## RhCl(PF3)2(ads) → RhCl(PF3)(ads) + PF3(ads) on O-covered Rh(111), initial O coverage 5.1 atoms nm⁻², 1.57 nm² cell
r2SCAN+rVV10//rev-vdW-DF2 results
remark: the same calculation in rev-vdW-DF2 missed its lab check on clean surfaces' barriers; the barrier may be too high, as the path starts above the reactants' lowest state; the slab's lower magnetic state isn't used
activation barrier relative to the adsorbed reactant: 0.51 eV
transition-state energy relative to the gas-phase reactant: -2.58 eV
ΔEa,app (covered − clean), with gas-phase reference states: 1.09 eV